Calculated properties

WSnS4, 2D slab by PBEsol → workfunction 5.55 eV
Nb2MnO6 (P42/mnm), using the MgNb2O6 cell parameters by PBE → maximum local spin moment 4.524 μ_B
cubic perovskite TiPbO3 by revTPSS → polycrystalline shear modulus in the Voigt-Reuss-Hill approximation 103.6 GPa, polycrystalline Young's modulus (Hill) 263.2 GPa, second-order elastic constant C11 336.9 GPa, second-order elastic constant C12 117.3 GPa, second-order elastic constant C44 99.74 GPa; vs experimental value: C11 = 234 GPa (cubic paraelectric, 783 K), C44 = 62 GPa (cubic paraelectric, 783 K); TiPbO3 (P4mm): Young's modulus = 81 GPa (298 K)
Sn3HfS8 (R-3m), under biaxial strain of +1.5% in the (0001) plane by PET-OMAD-S (machine-learned potential) → strain-induced change in total energy 3.123 meV atom⁻¹, half-trace of the in-plane stress tensor (compression negative) 1.370 GPa